DFT results

Formula, System, Functional, Remark, Result
"Hf0.5Zr0.5O2:Ti (Pca2₁, Ti on 6.25% of cation sites)", "+3% biaxially strained (111) film, disorder represented by a single Hf15Zr15Ti2O64 SQS, concerted polarization flip, polar and spacer layers exchanging roles", LDA, not checked against measurements; another path to the same state is lower, ferroelectric switching energy barrier 71.5 meV per formula unit
"o-HfO2 (Pca2₁, polar) with 1.56% of O sites vacant and uncompensated", "(111) film at 0% biaxial strain, Hf32O63 cell, uniform polarization reversal through the tetragonal structure", PBEsol, not checked against measurements, "ferroelectric switching energy barrier 78.7 meV per formula unit; ΔE between final and initial polarization states, E_final − E_initial, with dopants kept on their original sites 0.0 meV per formula unit; P_s along c (ΔP/2) 55.1 μC/cm2"
"scandium-doped ZrO2 in the polar Pca2_1 phase, Sc on 6.25% of cation sites with compensating V_O on 1.56% of O sites", "(001) film, 0% biaxial strain, Zr30Sc2O63 SQS cell, homogeneous polarization switching via the tetragonal phase", r2SCAN, not checked against measurements, "ferroelectric switching energy barrier 32.2 meV per formula unit; ΔE between final and initial polarization states, E_final − E_initial, with dopants kept on their original sites 4.5 meV per formula unit; P_s along c (ΔP/2) 47.8 μC/cm2"
"magnesium-doped Hf0.5Zr0.5O2 in the polar Pca2_1 phase, Mg on 6.25% of cation sites with compensating V_O on 3.12% of O sites", "zero stress, one Hf15Zr15Mg2O62 SQS supercell, coherent switching path through the t-phase", LDA, not checked against measurements; the tetragonal structure is distorted, "ferroelectric switching energy barrier 26.7 meV per formula unit; ΔE between final and initial polarization states, E_final − E_initial, with dopants kept on their original sites 6.1 meV per formula unit; P_s along c (ΔP/2) 47.7 μC/cm2"
"Hf0.5Zr0.5O2:Ce (Pca2₁, Ce on 9.38% of cation sites)", "zero stress, one Zr15Hf14Ce3O64 SQS supercell, best unconstrained minimum-energy path found for switching 32 f.u.", LDA, not checked against measurements; may be too low; the saddle is unconfirmed, ferroelectric switching energy barrier 31.8 meV per formula unit
"GaN (wurtzite), Sc content 33.3% of cation sites", "uniform switching path through layered-hexagonal, (0001) film, ε_biax = +1%, one quasirandom Ga32Sc16N48 cell", HSE06 on r²SCAN+rVV10 geometries, not checked against measurements, ferroelectric switching energy barrier 276.2 meV per formula unit
"calcium-doped Hf0.5Zr0.5O2 in the polar Pca2_1 phase, Ca on 3.12% of cation sites with compensating V_O on 1.56% of O sites", "(111) film, +2% biaxial strain, Zr16Hf15CaO63 SQS cell, homogeneous polarization switching via the tetragonal phase", r2SCAN, "not checked against measurements; the tetragonal structure is no minimum here, so the path may pass by others", "ferroelectric switching energy barrier 31.8 meV per formula unit; ΔE between final and initial polarization states, E_final − E_initial, with dopants kept on their original sites 8.0 meV per formula unit; P_s along c (ΔP/2) 41.2 μC/cm2"
polar o-phase of HfO2 (Pca2_1) with Si substituting 3.12% of the cations and 1.56% of the O sites left vacant without charge compensation, "zero stress, one Hf31SiO63 SQS supercell, coherent switching path through the t-phase", r2SCAN, not checked against measurements, "ferroelectric switching energy barrier 54.1 meV per formula unit; ΔE between final and initial polarization states, E_final − E_initial, with dopants kept on their original sites 13.1 meV per formula unit; P_s along c (ΔP/2) 48.2 μC/cm2"
Pca2₁ ZrO2 with Gd on 6.25% and Nb on 6.25% of the cation sites, "zero stress, one Zr28Gd2Nb2O64 SQS supercell, coherent switching path through the t-phase", r2SCAN, not checked against measurements, "ferroelectric switching energy barrier 27.1 meV per formula unit; ΔE between final and initial polarization states, E_final − E_initial, with dopants kept on their original sites -3.8 meV per formula unit; P_s along c (ΔP/2) 50.5 μC/cm2"
"GaN (wurtzite), Sc content 37.5% of cation sites", "fully relaxed, one Ga30Sc18N48 SQS, uniform switching through the layered hexagonal (P6_3/mmc) structure", r2SCAN, not checked against measurements, "ferroelectric switching energy barrier 178.3 meV per formula unit; ΔE between final and initial polarization states, E_final − E_initial, with dopants kept on their original sites -0.7 meV per formula unit"
"Zn0.67Mg0.33O (wurtzite), Be content 8.33% of cation sites", "fully relaxed, one Zn28Mg16Be4O48 SQS, uniform switching through the layered hexagonal (P6_3/mmc) structure", LDA, not checked against measurements, "ferroelectric switching energy barrier 80.1 meV per formula unit; ΔE between final and initial polarization states, E_final − E_initial, with dopants kept on their original sites -1.3 meV per formula unit; P_s along c (ΔP/2) 86.8 μC/cm2"
"wz-AlN with Hf and compensating vacancies on 6.25% and 2.08% of the cation lattice sites, respectively", "fully relaxed, one Al44Hf3N48 SQS, uniform switching through the layered hexagonal (P6_3/mmc) structure", r2SCAN, not checked against measurements, "ferroelectric switching energy barrier 187.3 meV per formula unit; ΔE between final and initial polarization states, E_final − E_initial, with dopants kept on their original sites 2.5 meV per formula unit; P_s along c (ΔP/2) 128.1 μC/cm2"
polar orthorhombic (Pca21) HfO2, "(111) film at -3% biaxial strain, uniform polarization reversal with the polar and spacer layers swapping roles", HSE06 on r²SCAN+rVV10 geometries, not checked against measurements, ferroelectric switching energy barrier 27.4 meV per formula unit
"ZrO2:Si (Pca2₁, Si on 6.25% of cation sites)", "-1% biaxially strained (111) film, disorder represented by a single Zr30Si2O64 SQS, concerted polarization flip, polar and spacer layers exchanging roles", LDA, not checked against measurements, "ferroelectric switching energy barrier 9.6 meV per formula unit; ΔE between final and initial polarization states, E_final − E_initial, with dopants kept on their original sites 0.0 meV per formula unit; P_s along c (ΔP/2) 44.6 μC/cm2"
"polar orthorhombic (Pca21) HfO2 with La on 6.25% of the cation sites and compensating vacancies on 1.56% of the O sites, with the dopants filling adjacent cation planes in turn, normal to the polar phase's c axis", "stress-free, Hf30La2O63 cell, uniform polarization reversal with oxygen crossing the cation planes, through Pbcm", LDA, not checked against measurements, "ferroelectric switching energy barrier 144.4 meV per formula unit; ΔE between final and initial polarization states, E_final − E_initial, with dopants kept on their original sites -0.2 meV per formula unit; P_s along c (ΔP/2) 63.6 μC/cm2"
"magnesium- and tantalum-codoped wurtzite AlN, with 16.7% and 8.33% of cation sites occupied, respectively", "fully relaxed, one Al36Mg8Ta4N48 SQS, uniform switching through the layered hexagonal (P6_3/mmc) structure", r²SCAN+rVV10, not checked against measurements, "ferroelectric switching energy barrier 134.2 meV per formula unit; ΔE between final and initial polarization states, E_final − E_initial, with dopants kept on their original sites 6.6 meV per formula unit; P_s along c (ΔP/2) 127.2 μC/cm2"
"HfO2:Sn (Pca2₁, Sn on 18.8% of cation sites)", "stress-free boundary conditions, one quasirandom Hf26Sn6O64 simulation cell, whole-cell polarization switching that swaps polar and spacer layers", LDA, not checked against measurements, "ferroelectric switching energy barrier 64.7 meV per formula unit; ΔE between final and initial polarization states, E_final − E_initial, with dopants kept on their original sites -1.2 meV per formula unit; P_s along c (ΔP/2) 51.9 μC/cm2"
"AlN (wurtzite), Sc content 25% of cation sites", "(0001) film, biaxial strain ε = 0%, one Al36Sc12N48 quasirandom cell, lowest-lying unconstrained +P to −P path found, 48 f.u.", LDA, not checked against measurements, ferroelectric switching energy barrier 75.9 meV per formula unit
polar orthorhombic (Pca21) Hf0.5Zr0.5O2 with Ca on 9.38% of the cation sites and compensating vacancies on 4.69% of the O sites, "stress-free, one quasi-random Zr15Hf14Ca3O61 cell, lowest unconstrained path found for polarization reversal in 32 formula units", r2SCAN, not checked against measurements; a more distorted form of the stress-free polar phase is lower, ferroelectric switching energy barrier 0.2 meV per formula unit
"polar orthorhombic (Pca21) HfO2 with Ce on 12.5% of the cation sites, with the dopants filling adjacent cation planes in turn, normal to the polar phase's b axis", "stress-free, Hf28Ce4O64 cell, uniform polarization reversal with the polar and spacer layers swapping roles", r2SCAN, not checked against measurements; another path to the same state is lower, ferroelectric switching energy barrier 46.6 meV per formula unit
"Ga0.75Sc0.25N (wurtzite), B content 4.17% of cation sites", "zero stress, one Ga34Sc12B2N48 SQS supercell, best unconstrained minimum-energy path found for switching 48 f.u.", HSE06 on r²SCAN+rVV10 geometries, not checked against measurements, ferroelectric switching energy barrier 80.5 meV per formula unit
"magnesium- and hafnium-codoped wurtzite GaN, with 8.33% and 8.33% of cation sites occupied, respectively", "fully relaxed, one Ga40Mg4Hf4N48 SQS, uniform switching through the layered hexagonal (P6_3/mmc) structure", PBEsol, not checked against measurements, "ferroelectric switching energy barrier 322.4 meV per formula unit; ΔE between final and initial polarization states, E_final − E_initial, with dopants kept on their original sites 3.2 meV per formula unit; P_s along c (ΔP/2) 126.4 μC/cm2"
"barium-doped HfO2 in the polar Pca2_1 phase, Ba on 3.12% of cation sites with compensating V_O on 1.56% of O sites", "-1% biaxially strained (111) film, disorder represented by a single Hf31BaO63 SQS, concerted polarization flip, polar and spacer layers exchanging roles", LDA, not checked against measurements; the saddle didn't fully converge, ferroelectric switching energy barrier 81.4 meV per formula unit
"ZrO2:Ti (Pca2₁, Ti on 6.25% of cation sites)", "+3% biaxially strained (111) film, disorder represented by a single Zr30Ti2O64 SQS, concerted polarization flip, polar and spacer layers exchanging roles", HSE06 on r²SCAN+rVV10 geometries, "not checked against measurements; the polar phase is strongly distorted; may be too low, as this method's own top may lie elsewhere; another path to the same state is lower", ferroelectric switching energy barrier 4.4 meV per formula unit